Computed values

## ScCoCuSn (space group F-43m), neutral Co-on-Cu antisite, 32-atom cell
r²SCAN+rVV10 results
remark: doubtful: the cells may differ in a second way, such as a distortion that only some of them made, so their differences needn't come from the stated change
density of states N(E) averaged over approximately EF ± 0.4 eV: 0.474 states/eV per atom

## B3NPAs (space group Cm), (010) surface, 7.4 Å film
SG4 results
calculated minimum direct energy gap: 1.103 eV

## Ni4Au3 (space group I4/mmm, No. 139), (100) surface, 4.1 Å thick film
hybrid DFT (HSE06) results
calculated band gap Eg: 0.00 eV

## Ga7AlAs7Sb (space group R3m, No. 160), neutral gallium-site vacancy (site 7 of 7), relative to the pure elements, supercell of 48 atoms
PET-OMat-S (machine-learned potential) results
E_form: 2.84 eV